DFT results

[DFT (LDA)] 2H-WSe2, Li-for-W substitution (LiW), 1 in every 18 substituted (remark: doubtful: the moment doesn't fit the electron count, so bands are partly filled on this k-mesh): net magnetic moment of the simulation cell (spin only) = 2 μ_B, maximum local spin moment = 0.166 μ_B
[r²SCAN+rVV10] PbB2ZrO6 [R-3], Ga substituting for Pb, 1 in 7: net magnetic moment of the simulation cell (spin only) = 1 μ_B, maximum local spin moment = 0.404 μ_B
[DFT-r2SCAN] H8CdCuO4Cl4 [P-1], S substituting for Cl (2-fold site), 1 in 12: net magnetic moment of the simulation cell (spin only) = 4 μ_B, maximum local spin moment = 0.729 μ_B
[DFT-PBEsol] Sn2F3Cl [P213, cubic], S-for-Cl substitution (SCl), 1 in every 4 substituted (remark: doubtful): net magnetic moment of the simulation cell (spin only) = 0.360 μ_B, maximum local spin moment = 0.154 μ_B
[DFT-r2SCAN] GdAlO3 [Imma], N substituting for O (5-fold site), 1 in 24: net magnetic moment of the simulation cell (spin only) = 57 μ_B, maximum local spin moment = 6.809 μ_B
[DFT-PBEsol] Mg3V2O8 [Cmce, orthorhombic], In-for-Mg substitution (In_{Mg}) (site 2 of 2), 1 in every 6 substituted: net magnetic moment of the simulation cell (spin only) = 1 μ_B, maximum local spin moment = 0.239 μ_B
[DFT-PBEsol] orthorhombic BeSiN2 [Pna21], Au substituting for Be, 1 in 8: net magnetic moment of the simulation cell (spin only) = 1 μ_B, maximum local spin moment = 0.310 μ_B
[r²SCAN+rVV10] Ti3SiO8 [Cm, monoclinic], neutral O vacancy (VO) (site 6 of 8), 36-site supercell: net magnetic moment of the simulation cell (spin only) = 2 μ_B, maximum local spin moment = 0.361 μ_B
[DFT (LDA)] CsCOF3 [P21/c], N substituting for O, 1 in 4: net magnetic moment of the simulation cell (spin only) = 1 μ_B, maximum local spin moment = 0.371 μ_B
[DFT-HSE06] kesterite Cu2ZnSnSe4 [I-4], W substituting for Cu (site 1 of 2), 1 in 8 (remark: doubtful): net magnetic moment of the simulation cell (spin only) = 0.251 μ_B, maximum local spin moment = 0.013 μ_B
[DFT-PBEsol] ilmenite-type MgGeO3 [R-3, rhombohedral], Mn-for-Mg substitution (MnMg), 1 in every 8 substituted: net magnetic moment of the simulation cell (spin only) = 5 μ_B, maximum local spin moment = 4.146 μ_B
[vdW-DF-cx] Hf2Zr2VS10 [C2/m, monoclinic], Ga-for-Zr substitution (Ga_{Zr}), 1 in every 4 substituted: net magnetic moment of the simulation cell (spin only) = 1 μ_B, maximum local spin moment = 0.827 μ_B
[DFT-r2SCAN] brownmillerite-type Ca2Al2O5, Ti-for-Ca substitution (TiCa), 1 in every 8 substituted: net magnetic moment of the simulation cell (spin only) = 2 μ_B, maximum local spin moment = 1.472 μ_B
[DFT-PBEsol] stannite-type Cu2ZnSiTe4, vanadium-for-Zn substitution, 1 in every 5 substituted: net magnetic moment of the simulation cell (spin only) = 3 μ_B, maximum local spin moment = 2.393 μ_B
[OFR2] chalcopyrite ZnSnAs2, Mn-for-Sn substitution (MnSn), 1 in every 10 substituted: net magnetic moment of the simulation cell (spin only) = 3 μ_B, maximum local spin moment = 3.296 μ_B
[TASK] SiO2 [Ama2], P substituting for O (site 3 of 3), 1 in 24: net magnetic moment of the simulation cell (spin only) = 1.002 μ_B, maximum local spin moment = 0.411 μ_B